DFT results

Task: estimate the GGA-PBE result for VTiMoNbSi4 (No. 25) (1/1 superlattice) (remark: doubtful: it includes the strain energy of another functional's geometry).
Answer: formation energy -0.32 eV per atom

Task: estimate the WC result for Pb2HfZrO6 (P4mm) (2 + 2 superlattice).
Answer: electron effective mass m* 0.32 m_0

Q: What does DFT-LDA give for zinc blende GaAs (No. 216)?
A: The empirical Vickers hardness estimate is 6.710 GPa, the polycrystalline longitudinal elastic wave velocity v_l is 5.014 km s⁻¹, the transverse acoustic velocity v_T in polycrystalline form is 2.874 km s⁻¹ and the θ_D from the mean sound velocity is 337.6 K.
In the lab, GaAs (F-43m) shows a Knoop hardness of 750 kgf/mm², or 7.35 GPa (50 g load), a longitudinal speed of sound of 5.24 km/s, a transverse speed of sound of 3.35 km/s (300 K) and a Debye temperature of 355 K (zincblende).

Task: estimate the GGA-PBEsol result for CoMnAg2O4 (No. 164) (1/1 superlattice).
Answer: net spin moment 0.28 μB/atom

Q: What does GFN1-xTB (tight binding) give for ordered W0.5Mo0.5Se2 (No. 187)?
A: The V/N is 19.4 Å^3/atom.

Q: What does GFN1-xTB (tight binding) give for WSeS (P-3m1) (4 + 4 superlattice)?
A: The electron effective mass m* is 0.56 m_0.

Task: estimate the r2SCAN meta-GGA result for Mg6SSe5 (No. 8).
Answer: crystallographic density D_x 3.101 g/cc, mean distance to the closest neighbouring atom 2.521 Å, unit cell dimension a 7.214 Å, unit-cell edge length b 12.50 Å, cell length c 7.214 Å and ∠(a, c) of the conventional cell 109.4 deg

Task: estimate the MACE-MPA-0 (machine-learned potential) result for YLaBr3Cl3 (No. 143) (2/2 superlattice).
Answer: V/N 29.1 Å^3/atom